Calculations on La4IrPt (C2/m) with r2SCAN yield a plasma frequency of 2.13 eV, an RMS Fermi velocity of 2.41 ×10⁵ m/s, a figure of merit ρ_0λ of 28.6 ×10⁻¹⁶ Ω m², a plasma frequency along the direction where it is lowest of 2.11 eV, a largest principal plasma frequency of 2.17 eV and a resistivity × MFP along the best axis of 26.6 ×10⁻¹⁶ Ω m².